Within r²SCAN, MoCo$_2$ (space group Immm) (under biaxial strain of +1% in the (001) plane) is found to have a net moment of 0.82 μB per atom.